First-principles data

Crystal; Method; Result
oxygen on a monolayer of Cu on Pd on Cu(111) at +5% strain; r2SCAN (our DFT code, four layers); adsorption energy ΔE_O at θ = 1/4 ML -2.26 eV
oxygen on +2%-strained Tc_ML/Pd(111); PET-MAD (a learned potential); "adsorption energy ΔE_O at θ = 1/4 ML -5.02 eV; differential adsorption energy of oxygen on going from 1/4 to 1/2 monolayer -4.37 eV; differential O adsorption energy from 1/2 to 1 ML -3.52 eV; out-of-plane O vibration frequency at 1/4 monolayer 412 cm^-1"
oxygen on +3.5%-strained Pt_ML/Re(0001); the mean of r2SCAN and BEEF-vdW; "adsorption energy ΔE_O at θ = 1/4 ML -0.97 eV; out-of-plane O vibration frequency at 1/4 monolayer 465 cm^-1; energy change on swapping the surface and subsurface layers under oxygen -0.44 eV/atom"
Ru(10-12) GB with S_i at site 2; LDA (VASP, on a learned potential's structure, mesh ang: 32); "GB segregation energy E_seg per defect -1.59 eV; grain boundary energy -0.41 J m⁻²"
(10-12) grain boundary in Ru with interstitial C at site 1 and substitutional C at the loose site; r2SCAN (CP2K, on a learned potential's structure, mesh ang: 28, transmission mesh ang: 130); specific resistance 0.801 fΩ m²
the insertion of SiH(OH) into H3C-SiH3; CCSD(T) at the basis limit; "E(TS) − E(separated reactants) for insertion 89.51 kJ/mol; reaction energy E_rxn -175.28 kJ/mol; singlet-triplet energy gap ΔE_ST of the attacker 169.08 kJ/mol"
a Σ13(134) grain boundary in Cu with O in hole 1; LDA (SIESTA, on a learned potential's structure, single-ζ); specific resistance 0.56 fΩ m²
Ru(11-22) GB with O_i at site 3; r2SCAN (our DFT code, on a learned potential's structure, coarse mesh, cutoff ev: 650); GB segregation energy E_seg per defect -0.17 eV
Si hopping along O-Si⁴⁺-O at a Si(110)/SiO2 interface, model A (around 8: Si-O-Si 129° and 153°) at -0.1% strain; HSE06 (VASP, on a learned potential's structure, mesh: 2); defect formation energy E_form, taking the atom in crystalline silicon as the reference 3.78 eV
N migration along the O–Si⁴⁺–O path in a-SiO2 (model A, around site 78, Si–O–Si angles 137° and 132°); DFT-HSE06; hop reaction energy (E_FS − E_IS) -0.540 eV
the insertion of Al(CH3) into H3C-SiH3; MP2 (PySCF); reaction energy E_rxn -113.47 kJ/mol
chemisorbed O on 1 ML Mo/Ag(111); BEEF-vdW (Quantum ESPRESSO, free layers: 2, k points: 12, layers: 4); adsorption energy ΔE_O at θ = 1/4 ML -4.64 eV
B_Si in the film at the a-Ti0.50Si0.50/Si interface (wide sample 6, site 2, coordination: 3 Ti, 3 Si); DFT-r2SCAN; "excess volume introduced by the dopant -5.76 Å3; energy retained once the dopant has been removed 0.00098 eV; absolute residual volume change after dopant removal 0.37 Å3"
As hopping along Si⁰-Si²⁺-O at a Si(110)/SiO2 interface, model E (entry 30: Si-Si 2.35 Å, Si-O-Si 138°) at +1.0% strain; DFT-HSE06; migration energy barrier 1.20 eV
H diffusion hop along the As_O–Si⁴⁺–(CH2)_O path in a-SiO2 (model E, around site 31, ∠Si–O–Si = 120° and 120°); PET-MAD (a learned potential); "defect formation energy E_form, taking the atom in crystalline silicon as the reference -1.97 eV; migration energy barrier 2.40 eV"
O/Ir(1 ML)/Rh/Ir(111) system; the mean of r2SCAN and BEEF-vdW; "adsorption energy ΔE_O at θ = 1/4 ML -1.67 eV; differential adsorption energy of oxygen on going from 1/4 to 1/2 monolayer -1.30 eV; differential O adsorption energy from 1/2 to 1 ML -0.38 eV; adsorption-induced work-function shift ΔΦ at θ = 1/4 ML 0.19 eV; out-of-plane O vibration frequency at 1/4 monolayer 490 cm^-1; energy change on swapping the surface and subsurface layers under oxygen -0.17 eV/atom"
O on Ni(111) exposed to 106 L O2 at 400 K; r2SCAN (VASP); "differential E_ads(O) at final coverage -1.40 eV; average adsorption energy E_ads per oxygen adatom -2.18 eV"
Rh Σ9(221) GB co-doped interstitially with B at position 1, O at position 2 and S at position 3; r2SCAN (our DFT code, on a learned potential's structure); specific resistance 0.86 fΩ m²
P for Si in plane 4 (site 1, with 4 Si as neighbours) at a contact of amorphous Ti0.50Si0.50 on Si, sample 14; HSE06 with spin–orbit coupling; "segregation energy E_seg from the bulk -0.41 eV; change in n-type Schottky barrier height -0.545 eV"
O migration along the O–V(Si⁴⁺ site)–CH2(O site) path in amorphous SiO2 containing an oxygen vacancy (around site 58, Si–O–Si angles 127° and 158°); DFT-HSE06; migration energy barrier 0.44 eV
amorphous Ti0.50(Si,Ge)0.50 contact to Si0.5Ge0.5 with Si replaced by B at film site 4 (neighbouring atoms 3 Ti, 1 Ge and 2 Si, wide sample 9); HSE06 (our DFT code, unrelaxed); "segregation energy E_seg from the bulk -0.35 eV; change in n-type Schottky barrier height 0.02 eV"
B diffusion hop along the Se_O–Si⁴⁺–O path in Si(001)/SiO2 interface model B (around site 27, ∠Si–O–Si = 153° and 144°); HSE06 (VASP, on relaxed structures, fock grid: Normal, hybrid on mesh: True, spin orbit: False); hop reaction energy (E_FS − E_IS) 1.36 eV
As for Si in plane 2 (site 1, with 4 Si as neighbours) at a contact of amorphous Co0.50Si0.50 on Si, sample 4; DFT-r2SCAN; "excess volume introduced by the dopant 2.42 Å3; energy retained once the dopant has been removed -0.022 eV; absolute residual volume change after dopant removal 0.69 Å3"
Ge migration along Si⁴⁺-O-Si⁴⁺ in amorphous SiO2 containing an oxygen vacancy (across site 28, Si-O-Si angle 136°); r2SCAN (VASP, relaxed, mesh: 1, repeats: 2x2x1, spin orbit: False); defect formation energy E_form, taking the atom in crystalline silicon as the reference 4.48 eV